First-principles data

Calculations on a free-standing Hf0.5Zr0.5O2 slab (parent phase: monoclinic P21/c, orientation: (111), cation layers: 5) (Hf and Zr in alternate planes, with 3 HCl taken up on each face per 49 Å² cell) with one-shot HSE06 on r²SCAN+rVV10 orbitals and geometries (remark: not checked against measurements; sensitive to the arrangement of H; the k-mesh can miss a band edge) yield an E_vac − E_CBM(bulk) averaged over both faces of 4.33 eV.